At the DFT (PBEsol) level, barium copper tin antimonide (BaCuSnSb) [#63] shows a volume of 26.4 Å³ per atom. According to r2SCAN meta-GGA, a slab model of the (111) surface of Ti₃Ga intermetallic (around 9 Å in thickness) has a calculated band gap of 0.00 eV. At the DFT (PBEsol) level, a Nb atom occupying a Ta lattice site (NbTa) in tantalum oxide (Ta₂O₅) [#65] (1 of 8 replaced) shows a substitution energy of 0.55 eV. According to r²SCAN+rVV10, GeBiSbTe₄ [#8] has a mean electron effective mass of 0.25 electron masses. At the r2SCAN meta-GGA level, a Mo atom occupying a Ti lattice site (MoTi) (site 2 of 2) in Ti₃C₂N [#12] (1 of 15 replaced) shows a density of states within about 0.4 eV of the Fermi level of 0.283 states/eV per atom. According to DFT (PBEsol), Bi substituting for Cr in C15 NbCr2 [Fd-3m] (1 in 16) has a density of states within about 0.4 eV of the Fermi level of 1.017 states/eV per atom. At the PET-MAD-S 1.6 (machine-learned potential) level, La₈AgGa₂ intermetallic [#12] shows a bulk modulus of 36 GPa. At the rMS-RPBEl level, neutral O in an interstitial position (Oᵢ) in CaY₂In₉ intermetallic [#123] (24-atom cell, chemical potentials of the pure elements) (remark: doubtful: it includes the strain energy of another functional's geometry) shows a formation energy of -2.04 eV.